Crystal, Space group, Theory, Remark, Result
CoCuF4, I4/mcm, r²SCAN+U, elastically unstable, mass density 5.21 g cm⁻³
Na2MnGeF6, R3, r²SCAN+U, -, C11 85.4 GPa; C12 51.4 GPa; C13 41.6 GPa; C33 48.6 GPa; C44 17.5 GPa; C14 -7.1 GPa
GaRuNiV, I-4m2, r2SCAN, -, V 3d PDOS per atom integrated over occupied states 3.8; occupied V 3d band centre relative to EF -2.44 eV; Ni 3d PDOS per atom integrated over occupied states 8.8; occupied Ni 3d band centre relative to EF -2.35 eV; Ru 4d PDOS per atom integrated over occupied states 7.4; occupied Ru 4d band centre relative to EF -2.93 eV
Zn2YLaAs2O2, P4mm, r2SCAN, -, principal component of the electric field gradient at the lanthanum site 6.17 ×10²¹ V/m²; lanthanum electric field gradient (EFG) asymmetry parameter 0.00; size of the La NMR quadrupolar coupling CQ 30.8 MHz; La NQR frequency ν_NQR (highest line) 6.59 MHz; principal component of the electric field gradient at the yttrium site 10.5 ×10²¹ V/m²; yttrium electric field gradient (EFG) asymmetry parameter 0.00
TcCuCsBr6, P312, r²SCAN+rVV10, -, principal component of the electric field gradient at the cesium site -7.45 ×10²¹ V/m²; cesium electric field gradient (EFG) asymmetry parameter 0.01; size of the Cs NMR quadrupolar coupling CQ 0.618 MHz; Cs NQR frequency ν_NQR (highest line) 0.132 MHz; principal component of the electric field gradient at the copper site 0.90 ×10²¹ V/m²; copper electric field gradient (EFG) asymmetry parameter 0.01
MgSc2CSb, P4/mmm, r2SCAN, -, V/N 18 Å³ per atom
InVF2, R-3m, r²SCAN+U+rVV10, -, volume-specific absorption cross-section σ_abs/V of a small sphere in H₂O (400–700 nm) 20 μm²/μm³; volume-specific absorption cross-section σ_abs/V of a small sphere in H₂O (700–1350 nm) 0.86 μm²/μm³
P4N4Cl8 (K form), -, r2SCAN, -, "bandgap (r2SCAN, SOC not included) 4.42 eV"